Calculated properties

single H substituting for one O in amorphous Sn–Zn oxide of composition Sn:Zn = 2:1, site-averaged value / HISS (remark: a learned potential made the glass; not checked against measurements; some of its traps are shallow in r2SCAN, and may ionise in a larger cell; at some sites another trap is over 1 eV lower) / transition level below conduction band (+1/-1) -0.46 eV / transition level below conduction band (+1/-1, after any downhill hop at each charge) -0.65 eV
gas-phase silylation Ir(hfac)(CO)2 + Si2H6 → Ir(SiH3)(CO)2 + SiH3OC(CF3)(CHC(CF3)(O)), hfac: hexafluoroacetylacetonate / ωB97M-V//ωB97X-D3(BJ) (remark: not checked against measurements) / transition-state enthalpy at 298 K (relative to the separated reactants, singlet path, step 1 of 2) 69.8 kJ/mol
reaction CH3* → CH2* + H* on Si-terminated PtSi(011) (axes b < a < c) precovered with 3.8 CH3 per nm², simulation cell of 1.58 nm² in the surface plane / optB88-vdW//rev-vdW-DF2 (remark: not checked against measurements) / reaction energy (each species adsorbed separately) 0.78 eV
MgO(100), clean surface, band of the symmetric C-H stretch of CH3 bonded to Si (2 modes per cell) at the reacting site after the step SiMe3(NMe2) → SiMe3* + NMe2*, lateral cell size 1.4 nm² / HSE06-D3(BJ) (remark: the product may have lower forms) / mean length of the stretching bonds 1.093 Å
amorphous In-Ga-Zn oxide (In:Ga:Zn = 10:1:1), In atom (bonded to 5 O at 2.10 to 2.28 Å), defect-free, quenched sample 5 / HSE06 on r2SCAN geometries (remark: such values missed their lab check, which had only other elements; a learned potential made the glass) / quadrupole coupling C_Q of ¹¹⁵In 223 MHz
α-cristobalite SiO2 (101) with silanol number αOH = 4.9 nm⁻² (single silanols), C atom (in C4H13MoN2O; bonded to 3 H and N; one of 4 alike) of the adsorbed product of the step O-Mo(NMe2)3* + H2O → O-Mo(NMe2)2(OH)* + HNMe2 (earlier: Mo(NMe2)4 binds at O-H and loses NMe2 as HNMe2), 0.61 nm⁻² coverage / r2SCAN ΔSCF on r2SCAN+rVV10 geometries (remark: its lab check passed, but had no case like this; not fully relaxed in its magnetic state; the product may have lower forms) / core-level C 1s binding energy (from the vacuum level of the adsorbate-free surface, calibrated to one measured line) 291.00 eV
bare Co(0001) surface, N atom (bonded to 3 C; one of 2 alike) of intact adsorbed 1,3-dimethylimidazol-2-ylidene, 1.19 nm⁻² coverage / r2SCAN ΔSCF on r2SCAN+rVV10 geometries (remark: not checked against measurements) / initial-state part of the N 1s shift (relative to N bonded to 3 C in gaseous IMe, after adding the adsorbate-free surface's work function) 2.23 eV
monoclinic ZrO2 (P21/c), Al on Zr's site next to Al on Zr's site, charge -1, spin 1/2, about C1 symmetry, nucleus: Al with 6 O at 1.88 to 2.01 Å, part of the defect, 1.92 Å from the atom with the most spin / r2SCAN on HSE06 geometries (remark: this charge is never the stable one; the isotropic part lacks core polarization) / isotropic ²⁷Al hyperfine coupling a -20.3 MHz / axial ²⁷Al hyperfine coupling b (A∥ = a + 2b) 0.88 MHz
hafnium(IV) silicate (I41/amd, tetragonal), hafnium-site scandium, defect charge 0, electron spin 1/2, point symmetry ~C1 / HSE06 (remark: a lower, rearranged state exists) / net spin on all the Hf atoms -0.01 electrons / net spin on all the O atoms 1.03 electrons / net spin on all the Sc atoms 0.00 electrons / net spin on all the Si atoms -0.01 electrons
gallium monophosphide, phosphorus-site nitrogen paired with the hydrogen interstitial, charge +1, atom: Ga with 1 N at 2.06 Å and 3 P at 2.35 to 2.40 Å, 2.1 Å from the defect / HSE06 ΔSCF on r2SCAN geometries (remark: such values missed their lab check, which had only other elements; one k-point can split like atoms by about 0.3 eV) / core-level Ga 2p binding-energy shift (relative to the perfect crystal) 0.56 eV
C dangling bond (backed by three Si, a C adatom over a second-layer C) with added OH near the interface of SiO2 on the polar faces of 4H-SiC, 0.4 Å into the a-SiO2 from interface 1, (0001) Si face of 4H-SiC in contact with SiO2 / HSE06 (remark: one site in one model; the defect moves or rebonds away from this site; its depth differs with its charge; this method missed its lab check) / isotropic Si-29 hyperfine coupling of the atom with the most spin (charge state +1) -79.7 MHz
reaction NiCp(NO)* + O* → Ni(NO)* + cyclo[CH(O)CHCHCHCH]* on Ni(111) / harmonic transition-state theory on rev-vdW-DF2 (remark: this method missed its lab check on barriers; a ligand is bound by another atom than usual; the barrier may be too low, as DFT didn't follow the whole path; only an estimate, as no saddle converged) / log10 of the backward rate constant in s⁻¹ (300 °C, per site at unit coverages) 4.3